Simulation summary

LAK gives wurtzite MgTe(10-10) surface (7.9 Å film) an electron affinity χ of 2.9 eV.

DFT-PBE predicts that the (100) surface of tetragonal SrHfO3 (I4/mcm) (8.6 Å film) (remark: doubtful: it includes the strain energy of another functional's geometry) has a surface energy of 1.3 J m⁻².

DFT-PBEsol predicts that tetragonal LaOs2Si2 (I4/mmm) has a DOS within ~0.2 eV of EF of 0.509 states/eV per atom.

DFT-PBEsol gives a substitutional vanadium impurity at the Ta site in cubic TaNbCr4 (F-43m) (1 in 4) a ΔE_sub of 0.6 eV.

PET-OMAD-S+D3(BJ) (machine-learned potential) gives Hf3S4Se2 (C2/m) an atomic volume of 21 Å^3/atom.

DFT-r2SCAN predicts that orthorhombic TaWSi4 (Cmmm) has an atomic volume of 14 Å^3/atom.

DFT-PBE gives the neutral Ge self-interstitial in rhombohedral Si2GeSn (R3m) (52-atom cell, from the pure elements) (remark: doubtful) a defect formation enthalpy ΔHf of 2.7 eV.

DFT-r2SCAN gives the (11-20) surface of MgZnSe2 (P3m1) (10.4 Å film) a surface energy of 0.4 J m⁻².

DFT-PBEsol predicts that monoclinic Ge2BiSbTe5 (Cm) has an atomic volume of 30 Å^3/atom.

SevenNet-l3i5 (machine-learned potential) gives beta-GaAlO3(001) surface (11.1 Å film) a surface energy of 1.1 J m⁻².

EAM (force field) gives L11 NiCu(11-20) surface (6.2 Å film) a surface energy of 2.8 J m⁻².

DFT-PBEsol predicts that the (010) surface of IrCu2Al3 (Cmmm) (12.5 Å film) has a calculated electronic band gap of 0.0 eV.